Simulation summary

* polar orthorhombic (Pca21) ZrO$_2$ with Mg on 3.12% of the cation sites and W on 3.12% of the cation sites, stress-free, single Zr$_{30}$MgWO$_{64}$ special quasirandom structure, collective polarization reversal through the nonpolar tetragonal intermediate: PBEsol (remark: not checked against measurements) polarization reversal barrier 37.8 meV per formula unit, ΔE between final and initial polarization states, E$_{final}$ − E$_{initial}$, with dopants kept on their original sites -1.1 meV per formula unit, half the switched polarization along c 53.6 μC/cm²
* polar Pca2₁ ZrO$_2$ containing Nd on 6.25% of cation sites together with compensating O-site vacancies on 1.56% of O sites, (001)-oriented film at -2% biaxial strain, single Zr$_{30}$Nd$_2$O$_{63}$ special quasirandom structure, lowest unconstrained polarization-switching path found for 32 formula units: r²SCAN (remark: not checked against measurements) polarization reversal barrier 32.4 meV per formula unit
* polar orthorhombic (Pca21) Hf0.75Zr0.25O2 with uncompensated vacancies on 6.25% of the O sites, stress-free, one quasi-random Hf24Zr8O60 cell, uniform polarization reversal with oxygen crossing the cation planes, through Pbcm: PBEsol (remark: not checked against measurements) polarization reversal barrier 118.5 meV per formula unit, ΔE between final and initial polarization states, E$_{final}$ − E$_{initial}$, with dopants kept on their original sites 7.1 meV per formula unit, half the switched polarization along c 64.3 μC/cm²
* polar orthorhombic (Pca21) ZrO2 with Ge on 3.12% of the cation sites and Ce on 3.12% of the cation sites, stress-free, one quasi-random Zr30GeCeO64 cell, uniform polarization reversal with oxygen crossing the cation planes, through Pbcm: LDA (remark: not checked against measurements) polarization reversal barrier 131.3 meV per formula unit, ΔE between final and initial polarization states, E$_{final}$ − E$_{initial}$, with dopants kept on their original sites 2.2 meV per formula unit, half the switched polarization along c 71.4 μC/cm²
* polar orthorhombic (Pca21) Hf0.5Zr0.5O2 with Sc on 12.5% of the cation sites and compensating vacancies on 3.12% of the O sites, (111) film at 0% biaxial strain, one quasi-random Hf14Zr14Sc4O62 cell, uniform polarization reversal through the tetragonal structure: PBEsol (remark: not checked against measurements) polarization reversal barrier 24.7 meV per formula unit, ΔE between final and initial polarization states, E$_{final}$ − E$_{initial}$, with dopants kept on their original sites 6.4 meV per formula unit, half the switched polarization along c 42.3 μC/cm²
* polar Pca2₁ Hf$_{0.25}$Zr$_{0.75}$O$_2$ containing Sr on 3.12% of cation sites together with compensating O-site vacancies on 1.56% of O sites, stress-free, single Zr$_{24}$Hf$_7$SrO$_{63}$ special quasirandom structure, collective polarization reversal through the nonpolar tetragonal intermediate: LDA (remark: not checked against measurements) polarization reversal barrier 39.5 meV per formula unit, ΔE between final and initial polarization states, E$_{final}$ − E$_{initial}$, with dopants kept on their original sites 25.7 meV per formula unit, half the switched polarization along c 50.7 μC/cm²
* wurtzite Al$_{0.75}$Sc$_{0.25}$N doped with Hf (6.25% of cation sites), charge-compensated by cation vacancies (2.08% of cation sites), (0001)-oriented film at -3% biaxial strain, single Al$_{32}$Sc$_{12}$Hf$_3$N$_{48}$ special quasirandom structure, lowest unconstrained polarization-switching path found for 48 formula units: r²SCAN (remark: not checked against measurements) polarization reversal barrier 73.7 meV per formula unit
* polar Pca2₁ HfO$_2$ containing Nd on 6.25% of cation sites together with compensating O-site vacancies on 1.56% of O sites, biaxially strained (+2%) (111) film, single Hf$_{30}$Nd$_2$O$_{63}$ SQS, coherent polarization reversal, O-crossing path through Pbcm (cation planes traversed): r2SCAN+rVV10 (remark: not checked against measurements) polarization reversal barrier 164.5 meV per formula unit, ΔE between final and initial polarization states, E$_{final}$ − E$_{initial}$, with dopants kept on their original sites -0.1 meV per formula unit, half the switched polarization along c 70.0 μC/cm², spontaneous polarization along the film normal 39.8 μC/cm²
* AlN (wurtzite), Zn content 16.7% and Si content 16.7% of cation sites, Al$_{32}$Zn$_8$Si$_8$N$_{48}$ SQS (one configuration), (0001) film strained biaxially by -1%, homogeneous +P to -P or reverse switching through the layered hexagonal structure: r2SCAN+rVV10 (remark: not checked against measurements) polarization reversal barrier 573.3 meV per formula unit, ΔE between final and initial polarization states, E$_{final}$ − E$_{initial}$, with dopants kept on their original sites 0.1 meV per formula unit, half the switched polarization along c 142.7 μC/cm²
* wurtzite-type ZnO with cadmium substituted on 25% of the cation sites, (0001)-oriented film at -1% biaxial strain, single Zn$_{36}$Cd$_{12}$O$_{48}$ special quasirandom structure, lowest unconstrained polarization-switching path found for 48 formula units: r²SCAN (remark: not checked against measurements) polarization reversal barrier 60.0 meV per formula unit
* AlN (wurtzite), B content 4.17% and Y content 4.17% of cation sites, 0 GPa, one Al$_{44}$B$_2$Y$_2$N$_{48}$ quasirandom supercell, spatially uniform +P to −P switching through P6_3/mmc: r2SCAN+rVV10 (remark: not checked against measurements) polarization reversal barrier 262.0 meV per formula unit, ΔE between final and initial polarization states, E$_{final}$ − E$_{initial}$, with dopants kept on their original sites -7.0 meV per formula unit
* wurtzite Zn0.67Mg0.33O with Ge on 4.17% of the cation sites and compensating vacancies on 4.17% of the cation sites, stress-free, one quasi-random Zn28Mg16Ge2O48 cell, lowest unconstrained path found for polarization reversal in 48 formula units: LDA (remark: not checked against measurements) polarization reversal barrier 18.6 meV per formula unit
* HfO$_2$:Ce (Pca2₁, Ce on 12.5% of cation sites), (111) thin film, in-plane biaxial strain -2%, one Hf$_{28}$Ce$_4$O$_{64}$ quasirandom supercell, homogeneous ferroelectric switching along the polar/spacer layer-exchange path: PBEsol (remark: not checked against measurements) polarization reversal barrier 36.5 meV per formula unit, ΔE between final and initial polarization states, E$_{final}$ − E$_{initial}$, with dopants kept on their original sites 6.8 meV per formula unit, half the switched polarization along c 50.4 μC/cm²
* polar orthorhombic (Pca21) Hf0.5Zr0.5O2 with Ca on 6.25% of the cation sites and compensating vacancies on 3.12% of the O sites, (001) film at 0% biaxial strain, one quasi-random Hf15Zr15Ca2O62 cell, uniform polarization reversal through the tetragonal structure: r²SCAN (remark: not checked against measurements) polarization reversal barrier 44.6 meV per formula unit, ΔE between final and initial polarization states, E$_{final}$ − E$_{initial}$, with dopants kept on their original sites 38.5 meV per formula unit, half the switched polarization along c 41.5 μC/cm²
* polar Pca2₁ ZrO$_2$ containing Zn on 3.12% of cation sites together with compensating O-site vacancies on 1.56% of O sites, uniform switching through the tetragonal structure, (111) film, ε$_{biax}$ = 0%, one quasirandom Zr$_{31}$ZnO$_{63}$ cell: HSE06 on r2SCAN+rVV10 geometries (remark: not checked against measurements) polarization reversal barrier 28.9 meV per formula unit
* polar orthorhombic (Pca21) HfO$_2$ with La on 3.12% of the cation sites and V on 3.12% of the cation sites, fully relaxed at zero stress, one Hf$_{30}$LaVO$_{64}$ special quasirandom structure, uniform switching path that exchanges the polar and spacer layers: r2SCAN+rVV10 (remark: not checked against measurements; another path to the same state is lower) polarization reversal barrier 65.4 meV per formula unit
* polar Pca2₁ HfO$_2$ containing Al on 12.5% of cation sites together with compensating O-site vacancies on 3.12% of O sites, (111) thin film, in-plane biaxial strain -2%, one Hf$_{28}$Al$_4$O$_{62}$ quasirandom supercell, homogeneous ferroelectric switching along the polar/spacer layer-exchange path: HSE06 on r2SCAN+rVV10 geometries (remark: not checked against measurements; a more distorted form of the stress-free polar phase is lower; probably an upper bound) polarization reversal barrier 5.6 meV per formula unit
* polar orthorhombic (Pca21) Hf0.5Zr0.5O2 with Al on 3.12% of the cation sites, Gd on 3.12% of the cation sites and compensating vacancies on 1.56% of the O sites, stress-free, one quasi-random Hf15Zr15AlGdO63 cell, uniform polarization reversal with oxygen crossing the cation planes, through Pbcm: HSE06 on r2SCAN+rVV10 geometries (remark: not checked against measurements) polarization reversal barrier 162.2 meV per formula unit
* AlN (wurtzite), Be content 4.17% and Si content 4.17% of cation sites, 0 GPa, one Al$_{44}$Be$_2$Si$_2$N$_{48}$ quasirandom supercell, spatially uniform +P to −P switching through P6_3/mmc: PBEsol (remark: not checked against measurements) polarization reversal barrier 206.9 meV per formula unit, ΔE between final and initial polarization states, E$_{final}$ − E$_{initial}$, with dopants kept on their original sites -0.7 meV per formula unit, half the switched polarization along c 135.5 μC/cm²
* wurtzite AlN doped with Zr (6.25% of cation sites), charge-compensated by cation vacancies (2.08% of cation sites), (0001)-oriented film at -2% biaxial strain, single Al$_{44}$Zr$_3$N$_{48}$ special quasirandom structure, lowest unconstrained polarization-switching path found for 48 formula units: LDA (remark: not checked against measurements) polarization reversal barrier 81.9 meV per formula unit
* wurtzite-type AlN with yttrium substituted on 33.3% of the cation sites, Al$_{32}$Y$_{16}$N$_{48}$ SQS (one configuration), (0001) film strained biaxially by -1%, homogeneous +P to -P or reverse switching through the layered hexagonal structure: r²SCAN (remark: not checked against measurements) polarization reversal barrier 384.6 meV per formula unit, ΔE between final and initial polarization states, E$_{final}$ − E$_{initial}$, with dopants kept on their original sites 2.0 meV per formula unit
* AlN (wurtzite), Mg content 6.25% and Mo content 2.08% of cation sites, 0 GPa, one Al$_{44}$Mg$_3$MoN$_{48}$ quasirandom supercell, spatially uniform +P to −P switching through P6_3/mmc: LDA (remark: not checked against measurements) polarization reversal barrier 147.1 meV per formula unit, ΔE between final and initial polarization states, E$_{final}$ − E$_{initial}$, with dopants kept on their original sites -4.9 meV per formula unit, half the switched polarization along c 132.7 μC/cm²
* polar Pca2₁ Hf$_{0.5}$Zr$_{0.5}$O$_2$ containing Tm on 12.5% of cation sites together with compensating O-site vacancies on 3.12% of O sites, fully relaxed at zero stress, one Hf$_{14}$Zr$_{14}$Tm$_4$O$_{62}$ special quasirandom structure, uniform switching path that exchanges the polar and spacer layers: r²SCAN (remark: not checked against measurements) polarization reversal barrier 38.4 meV per formula unit, ΔE between final and initial polarization states, E$_{final}$ − E$_{initial}$, with dopants kept on their original sites 36.5 meV per formula unit, half the switched polarization along c 39.3 μC/cm²
* polar Pca2₁ Hf$_{0.75}$Zr$_{0.25}$O$_2$ containing La on 6.25% of cation sites together with compensating O-site vacancies on 1.56% of O sites, zero stress, single Hf$_{23}$Zr$_7$La$_2$O$_{63}$ SQS, lowest-energy unconstrained switching path found, 32 f.u. reversed: HSE06 on r2SCAN+rVV10 geometries (remark: not checked against measurements) polarization reversal barrier 54.2 meV per formula unit
* wurtzite Al$_{0.75}$Sc$_{0.25}$N in which Hf replaces 4.17% of the cations and C replaces 4.17% of the anions, 0 GPa, one Al$_{34}$Sc$_{12}$Hf$_2$C$_2$N$_{46}$ quasirandom supercell, spatially uniform +P to −P switching through P6_3/mmc: r2SCAN+rVV10 (remark: not checked against measurements) polarization reversal barrier 105.8 meV per formula unit, ΔE between final and initial polarization states, E$_{final}$ − E$_{initial}$, with dopants kept on their original sites 1.7 meV per formula unit, half the switched polarization along c 110.2 μC/cm²
* wurtzite Al$_{0.75}$Sc$_{0.25}$N doped with Zr (6.25% of cation sites), charge-compensated by cation vacancies (2.08% of cation sites), Al$_{32}$Sc$_{12}$Zr$_3$N$_{48}$ SQS (one configuration), (0001) film strained biaxially by 0%, homogeneous +P to -P or reverse switching through the layered hexagonal structure: PBEsol (remark: not checked against measurements) polarization reversal barrier 160.1 meV per formula unit, ΔE between final and initial polarization states, E$_{final}$ − E$_{initial}$, with dopants kept on their original sites 8.6 meV per formula unit, half the switched polarization along c 99.1 μC/cm²
* orthorhombic ZrO$_2$ (Pca21, No. 29) with 12.5% of its cations replaced by Al, one (001) cation plane being filled before the adjacent one is started, and 3.12% of its O sites left vacant to balance the charge, zero stress, Zr$_{28}$Al$_4$O$_{62}$ supercell, homogeneous switching via Pbcm with O atoms crossing the cation planes: HSE06 on r2SCAN+rVV10 geometries (remark: not checked against measurements; the polar phase is strongly distorted) polarization reversal barrier 119.4 meV per formula unit
* AlN (wurtzite), Li content 4.17% and P content 4.17% of cation sites, 0 GPa, one Al$_{44}$Li$_2$P$_2$N$_{48}$ quasirandom supercell, spatially uniform +P to −P switching through P6_3/mmc: LDA (remark: not checked against measurements) polarization reversal barrier 188.0 meV per formula unit, ΔE between final and initial polarization states, E$_{final}$ − E$_{initial}$, with dopants kept on their original sites 3.4 meV per formula unit, half the switched polarization along c 136.9 μC/cm²
* polar orthorhombic (Pca21) HfO$_2$ with Al on 6.25% of the cation sites and W on 3.12% of the cation sites, fully relaxed at zero stress, one Hf$_{29}$Al$_2$WO$_{64}$ special quasirandom structure, uniform switching path that exchanges the polar and spacer layers: r²SCAN (remark: not checked against measurements) polarization reversal barrier 20.9 meV per formula unit, ΔE between final and initial polarization states, E$_{final}$ − E$_{initial}$, with dopants kept on their original sites 6.6 meV per formula unit, half the switched polarization along c 42.2 μC/cm²
* polar orthorhombic (Pca21) Hf0.5Zr0.5O2 with La on 6.25% of the cation sites and Ta on 6.25% of the cation sites, (001) film at -2% biaxial strain, one quasi-random Hf14Zr14La2Ta2O64 cell, uniform polarization reversal with oxygen crossing the cation planes, through Pbcm: HSE06 on r2SCAN+rVV10 geometries (remark: not checked against measurements) polarization reversal barrier 144.5 meV per formula unit
* polar Pca2₁ HfO$_2$ containing Ba on 6.25% of cation sites together with compensating O-site vacancies on 3.12% of O sites, (001)-oriented film at +2% biaxial strain, single Hf$_{30}$Ba$_2$O$_{62}$ special quasirandom structure, lowest unconstrained polarization-switching path found for 32 formula units: r2SCAN+rVV10 (remark: not checked against measurements) polarization reversal barrier 31.6 meV per formula unit
* wurtzite AlN with In on 8.33% of the cation sites and Y on 8.33% of the cation sites, stress-free, one quasi-random Al40In4Y4N48 cell, uniform polarization reversal through the layered hexagonal structure: PBEsol (remark: not checked against measurements) polarization reversal barrier 224.2 meV per formula unit, ΔE between final and initial polarization states, E$_{final}$ − E$_{initial}$, with dopants kept on their original sites 4.6 meV per formula unit, half the switched polarization along c 124.7 μC/cm²